Calculated properties

## dangling bond of Si3≡C• type near the SiO$_2$ interface with both polar faces of 4H-SiC (model 4), 0.8 Å into the 4H-SiC from interface 2, the C face, (000-1), of 4H-SiC against SiO2, total charge 0, reaction: C• + H2 → C-H + H
LC-ωPBE results
remark: one path at one site in one model; the same calculation in HSE06 missed its lab check
ΔE$_{IS}$ vs. DB⁰ + H$_2$(g): 0.25 eV
transition-state energy, E$_{TS}$, with the bare neutral dangling bond and H$_2$ in the gas phase as the energy zero: 0.72 eV
E$_{FS}$ − E(DB⁰) − E(H$_2$, gas): 0.19 eV
ΔE of reaction, isolated reactants to isolated products: 0.01 eV